Computed values

Within BEEF-vdW, the (11-20) surface plane of La2YSc [R3m, rhombohedral] (3.5 Å film) is found to have an E_vac − EF of 2.92 eV.

Within r2SCAN meta-GGA, the (101) surface of Ti5GeSb2 [I4/mcm] (11.5 Å film) is found to have an E_vac − EF of 3.89 eV.

Within HSE06 hybrid DFT, the (100) surface plane of TiCu8 [I4/mmm, tetragonal] (7.7 Å film) is found to have an E_vac − EF of 4.52 eV.

The (110) surface plane of Ti3Te4 [C2/m, monoclinic] (10.7 Å film) was studied in r2SCAN+SOC, where its E_vac − EF equals 4.52 eV.

Within DFT-LDA, the (11-20) surface plane of VMoMnFeAl [R3m, rhombohedral] (4.1 Å film) is found to have an E_vac − EF of 4.91 eV.

Within DFT-LDA, a (11-20) surface slab of MgIr2Zn6 (about 7 Å thick ({10-10} on the underlying hexagonal axes)) is found to have an E_vac − EF of 4.41 eV.

A (10-10) film of MgPdGa (about 8 Å thick (on the ordered crystal's own axes), with In for the outermost Ga) was studied in BLYP, where its E_vac − EF equals 3.81 eV.

Within r2SCAN meta-GGA, the (100) surface plane of V3Ru4Ni [I4/mmm, tetragonal] (8.4 Å film) is found to have an E_vac − EF of 4.82 eV.

Within HSE06 hybrid DFT, the (100) surface plane of Ba2Sr4Bi3O2 [I4/mmm, tetragonal] (7.6 Å film) is found to have an E_vac − EF of 2.95 eV.

Within DFT-LDA, a (010) surface slab of Sc2ZrNiAu2Al3 (about 12 Å thick ({10-10} on the underlying hexagonal axes)) is found to have an E_vac − EF of 3.45 eV.

The (100) surface plane of Sc3GeN [P4/mbm, tetragonal] (12.2 Å film) was studied in r2SCAN-L, where its E_vac − EF equals 2.64 eV.

Within DFT (PBEsol), Te substituting for Bi in a sheet of AlBiSe (1 in 12) is found to have an E_vac − EF of 3.61 eV.

The (010) surface plane of Ba3Ga2Ge2 [Immm, orthorhombic] (7.5 Å film) was studied in HSEsol, where its E_vac − EF equals 3.22 eV.

The (10-10) surface plane of Mg3Y3PtSi2 [P-62m, hexagonal] (12.4 Å film) was studied in DFT-LDA, where its E_vac − EF equals 2.68 eV.

The (101) surface of Ba3Sr4 [I4/mmm] (9.5 Å film) was studied in HSE06 hybrid DFT, where its E_vac − EF equals 2.45 eV.

Within DFT (PBEsol), the (001) surface plane of CrIr2 [Cmcm, orthorhombic] (8.5 Å film) is found to have an E_vac − EF of 5.31 eV.

Within vdW-DF, the (101) surface plane of TaCo4Al5 [P4/mmm, tetragonal] (11.1 Å film) is found to have an E_vac − EF of 3.85 eV.

A (100) film of TiIrAl2 (about 8 Å thick) was studied in DFT-LDA, where its E_vac − EF equals 4.50 eV.

The (100) surface plane of SnTe3 [P4/nmm, tetragonal] (11.0 Å film) was studied in PBEsol+D3, where its E_vac − EF equals 4.34 eV.

The (101) surface plane of AgZn4 [I4/mmm, tetragonal] (8.2 Å film) was studied in HSE12, where its E_vac − EF equals 4.29 eV.

A (010) surface slab of TaWMo2 (about 9 Å thick (on the ordered crystal's own axes)) was studied in HSE06 hybrid DFT, where its E_vac − EF equals 4.70 eV.

The (100) surface of Ag8Sn3 [C2/m] (4.5 Å film) was studied in r2SCAN meta-GGA, where its E_vac − EF equals 4.26 eV.

The (0001) surface plane of Pd3AuBi2Sb6 [R-3, rhombohedral] (11.1 Å film) was studied in HSE06 hybrid DFT, where its E_vac − EF equals 4.24 eV.

The (010) surface plane of Cs2PdAuO4 [Amm2, orthorhombic] (13.0 Å film) was studied in BLYP, where its E_vac − EF equals 3.29 eV.

A (010) surface slab of Pt5In (about 12 Å thick, with Cu for the outermost Pt) was studied in HSE06 hybrid DFT (remark: doubtful), where its E_vac − EF equals 3.85 eV.

A two-dimensional crystal of AgSeO3 was studied in HSE06 hybrid DFT, where its E_vac − EF equals 6.10 eV.

A sheet of TaSnS4 [C2/m] (1 layer) was studied in rev-vdW-DF2 (remark: doubtful), where its E_vac − EF equals 5.85 eV.

The (11-20) surface plane of PtAg2Cu4 [R3m, rhombohedral] (6.8 Å film) was studied in N12, where its E_vac − EF equals 4.05 eV.

Within DFT (PBEsol), the (10-10) surface plane of Li2NbF6 [P-31m, trigonal] (17.1 Å film) (remark: doubtful: a missing or small moment may come from starting with too little spin, or none) is found to have an E_vac − EF of 2.85 eV.

The (101) surface of TaRu3Si2 [P4/mmm] (11.1 Å film) was studied in DFT (PBEsol), where its E_vac − EF equals 4.36 eV.

The (100) surface plane of TiRhCu2 [I4/mmm, tetragonal] (3.6 Å film) was studied in r2SCAN meta-GGA, where its E_vac − EF equals 4.19 eV.

Within DFT (PBEsol), the (010) surface plane of ordered Cs0.75Na0.25Te [Immm, orthorhombic] (16.1 Å film) is found to have an E_vac − EF of 3.47 eV.